First-principles data

AsO$_5$Ta (P4/n) was studied in r²SCAN, where its enthalpy of formation equals -2.21 eV atom⁻¹.